Computed values

formula  symmetry  system  theory  remark  result  observed
trigonal SrAl$_2$C$_2$  P$\bar{3}$m1  biaxially strained by +1% in the (0001) plane  PET-OMat-S (machine-learned potential)  -  isotropic average of the lattice thermal conductivity tensor at 300 K 16.20 W/(m K); phonon thermal conductivity κ$_{ph}$ in the plane normal to c at 300 K 18.96 W/(m K); lattice thermal conductivity κ$_L$ along c at 300 K 10.67 W/(m K); directionally averaged lattice thermal conductivity at 300 K without isotope scattering 16.39 W/(m K)  -
rhombohedral Al$_2$CO  R$\bar{3}$m  biaxially strained by +1.5% in the (10$\bar{1}$0) plane  PET-OMat-S (machine-learned potential)  -  isotropic average of the lattice thermal conductivity tensor at 300 K 8.335 W/(m K); phonon thermal conductivity κ$_{ph}$ in the plane normal to c at 300 K 9.044 W/(m K); lattice thermal conductivity κ$_L$ along c at 300 K 6.918 W/(m K); directionally averaged lattice thermal conductivity at 300 K without isotope scattering 8.343 W/(m K)  -
half-Heusler NaMgP  -  -  PET-OMAD-S+D3(BJ) (machine-learned potential)  -  isotropic average of the lattice thermal conductivity tensor at 300 K 7.932 W/(m K); directionally averaged lattice thermal conductivity at 300 K without isotope scattering 8.059 W/(m K)  -
chalcopyrite-type CuPN$_2$  -  uniaxial strain ∥ [001]: +2.4%  r2SCAN  doubtful: two programs disagree under PBEsol  isotropic average of the lattice thermal conductivity tensor at 300 K 15.51 W/(m K); phonon thermal conductivity κ$_{ph}$ in the plane normal to c at 300 K 14.48 W/(m K); directionally averaged lattice thermal conductivity at 300 K without isotope scattering 15.57 W/(m K)  -
cubic IrBiTe  P2$_1$3  -  PET-MAD-S 1.6 (machine-learned potential)  -  isotropic average of the lattice thermal conductivity tensor at 300 K 14.29 W/(m K); directionally averaged lattice thermal conductivity at 300 K without isotope scattering 14.47 W/(m K)  -
tetragonal SiTe$_2$  I$\bar{4}$2d  -  PET-OMat-S (machine-learned potential)  -  isotropic average of the lattice thermal conductivity tensor at 300 K 1.568 W/(m K); phonon thermal conductivity κ$_{ph}$ in the plane normal to c at 300 K 1.543 W/(m K); lattice thermal conductivity κ$_L$ along c at 300 K 1.618 W/(m K); directionally averaged lattice thermal conductivity at 300 K without isotope scattering 1.605 W/(m K)  -
diamond cubic Si  Fd$\bar{3}$m  -  PET-OMAD-S (machine-learned potential)  -  isotropic average of the lattice thermal conductivity tensor at 300 K 107.1 W/(m K); directionally averaged lattice thermal conductivity at 300 K without isotope scattering 112.2 W/(m K)  thermal conductivity 1.57 W/(cm K) (diamond)
tetragonal Ga$_8$As$_7$Sb  P$\bar{4}$m2  -  PET-OMat-S+D3(BJ) (machine-learned potential)  -  isotropic average of the lattice thermal conductivity tensor at 300 K 21.43 W/(m K); phonon thermal conductivity κ$_{ph}$ in the plane normal to c at 300 K 21.43 W/(m K); lattice thermal conductivity κ$_L$ along c at 300 K 21.43 W/(m K); directionally averaged lattice thermal conductivity at 300 K without isotope scattering 21.78 W/(m K)  -
tetragonal AlN  P4$_2$/mnm  biaxially strained by -1% in the (110) plane  PET-MAD-S 1.6+D3(BJ) (machine-learned potential)  -  isotropic average of the lattice thermal conductivity tensor at 300 K 226.1 W/(m K); phonon thermal conductivity κ$_{ph}$ in the plane normal to c at 300 K 194.7 W/(m K); lattice thermal conductivity κ$_L$ along c at 300 K 288.9 W/(m K); directionally averaged lattice thermal conductivity at 300 K without isotope scattering 226.3 W/(m K)  AlN (P63mc): thermal conductivity 250 W/(m K) (single crystal, 300 K, grown by sublimation); unstrained AlN (P63mc): thermal conductivity 180 W/(m K) (ceramic, sintered), thermal conductivity 250 W/(m K) (ceramic)
trigonal NaLi$_2$LaBi$_2$  P$\bar{3}$m1  -  r2SCAN  -  isotropic average of the lattice thermal conductivity tensor at 300 K 3.413 W/(m K); phonon thermal conductivity κ$_{ph}$ in the plane normal to c at 300 K 3.895 W/(m K); lattice thermal conductivity κ$_L$ along c at 300 K 2.450 W/(m K); directionally averaged lattice thermal conductivity at 300 K without isotope scattering 3.438 W/(m K)  -
coloradoite (HgTe)  -  at p = 2 GPa  PBEsol  doubtful  isotropic average of the lattice thermal conductivity tensor at 300 K 1.007 W/(m K); directionally averaged lattice thermal conductivity at 300 K without isotope scattering 1.010 W/(m K)  HgTe (F-43m) at ambient pressure: thermal conductivity 0.02 W/(cm K), or 2 W/(m K)
orthorhombic Ca$_2$SnO$_4$  Pbam  -  PET-OMat-S (machine-learned potential)  -  isotropic average of the lattice thermal conductivity tensor at 300 K 8.185 W/(m K); directionally averaged lattice thermal conductivity at 300 K without isotope scattering 8.296 W/(m K)  -